At the MACE-MPA-0 (machine-learned potential) level, SrAg4CaO4 (space group C2, no. 5) shows a shear modulus (Hill average) of 7.96 GPa, a Young's modulus (Hill average) of 22.15 GPa, a Poisson's ratio (Hill average) of 0.392, a longitudinal speed of sound in a polycrystal of 2.824 km/s, a transverse speed of sound in a polycrystal of 1.191 km/s and an elastic Debye temperature of 151.8 K.
According to GGA-PBE, Ni6InAs (space group P4/mmm, no. 123) (-0.5% biaxial strain in the (001) plane) has an energy relative to the unstrained cell of 0.458 meV/atom and a mean in-plane stress, positive in tension of -1.089 GPa.
According to DFT-LDA, LiZr4N4Cl4 (space group R-3m) (+0.75% biaxial strain in the (0001) plane) has a density of states within about 0.4 eV of the Fermi level of 0.154 states/eV per atom.
At the PW91 level, IrCu (space group Pm-3m, no. 221) (remark: doubtful: it includes the strain energy of another functional's geometry) shows an energy relative to the C2/m structure of -150.4 meV/atom.
According to SevenNet-l3i5 (machine-learned potential), MoWN2 (space group P-6, no. 174) (remark: without LO-TO splitting) has a highest zone-center phonon frequency of 685 cm⁻¹.
According to HSE06@PBE, an isolated sheet of GeSe (-0.8% uniaxial strain in its plane, at right angles to a shortest lattice vector) has a calculated smallest direct gap of 3.145 eV.
At the GGA-PBE level, NbWSe2Te2 (space group P3m1, no. 156) (remark: doubtful: it includes the strain energy of another functional's geometry) shows a formation energy of -0.46 eV per atom.
In the lab, unstrained Mn3Ga (tetragonal DO22, I4/mmm) shows a band gap of 0 eV (a metal, no gap). According to DFT-LDA, tetragonal Mn3Ga (+3% uniaxial strain along [100]) has a calculated band gap of 0.00 eV.
At the HSE level, InAl2GaO6 (space group R3, no. 146) shows a calculated smallest direct gap of 5.160 eV.
At the GGA-PBE level, HfSi3C4 (space group P3m1, no. 156) shows a lattice constant a of 3.211 Å, a lattice constant c of 10.66 Å, a density of 5.422 g/cm³, a mean distance to the nearest neighbour of 1.929 Å, a shortest distance from C to its first shell of neighbours of 1.862 Å and a longest distance from C to its first shell of neighbours of 2.076 Å.
According to GGA-PBE, a sheet of Hf3TiSSe7 has an electron affinity of 5.33 eV.
At the PBE+U level, Eu3AlSb3 (space group Cmce, no. 64) shows a largest spin moment on one atom of 6.740 μB.
According to PBE0, Sc2Al3BN6 (space group P3m1) has a calculated smallest direct gap of 4.408 eV.
At the GGA-PBEsol level, Cd2SSe (space group P3m1, no. 156) (+0.5% biaxial strain in the (0001) plane) shows a volume of 26.6 Å³ per atom.
According to GGA-PBEsol, Sr2InNbO6 (space group P4/mmm) (remark: doubtful: the gap is so narrow that the bands may be crossed or inverted) has a calculated smallest direct gap of 1.801 eV.
According to DFT-LDA, GeWO5 (space group Pmma, no. 51) (+1% uniaxial strain along [100]) has a volume of 10.7 Å³ per atom.